Simulation summary

TaIrAl intermetallic (No. 107)
functional: DFT (PBEsol)
elastic Debye temperature: 378.1 K